Calculated properties

rhombohedral magnesium palladium fluoride (MgPdF6) [#148], Na_Mg, 1 in 4 by DFT-r2SCAN => net spin magnetic moment per cell 1 μ_B, largest local spin magnetic moment μ_spin 0.126 μ_B
Ti4AlN3 MAX phase, Mn_Ti (3-fold site), 12.5% Mn by DFT-r2SCAN (remark: doubtful: the cell isn't fully relaxed) => net spin magnetic moment per cell 2.98 μ_B, largest local spin magnetic moment μ_spin 3.085 μ_B
stannite Cu2HgGeS4 [I-42m], Pd substituting for Hg, 1 in 4 by DFT-r2SCAN (remark: doubtful: the moment doesn't fit the electron count, so bands are partly filled on this k-mesh) => net spin magnetic moment per cell 1.187 μ_B, largest local spin magnetic moment μ_spin 0.428 μ_B
cubic lithium barium tantalum oxide (LiBa4Ta3O12) [#229], Li_Ta^0, 40-atom cell by HLE16 => net spin magnetic moment per cell 4 μ_B, largest local spin magnetic moment μ_spin 0.903 μ_B
orthorhombic strontium titanium trioxide (SrTiO3) [#74], N_O (5-fold site), 16.7% N by DFT-r2SCAN => net spin magnetic moment per cell 1 μ_B, largest local spin magnetic moment μ_spin 0.678 μ_B
tetragonal lead(II) titanate, Ru_Ti, 1 in 8 by v2-sregTM => net spin magnetic moment per cell 2 μ_B, largest local spin magnetic moment μ_spin 1.312 μ_B
tetragonal dizinc titanate (Zn2TiO4) [#95], P_Zn (4-fold site), 1 in 8 by DFT-r2SCAN => net spin magnetic moment per cell 1 μ_B, largest local spin magnetic moment μ_spin 0.354 μ_B
monoclinic PtTeCl2 [#11], O_Cl (1-fold site), 1 in 16 by DFT-r2SCAN => net spin magnetic moment per cell 1 μ_B, largest local spin magnetic moment μ_spin 0.268 μ_B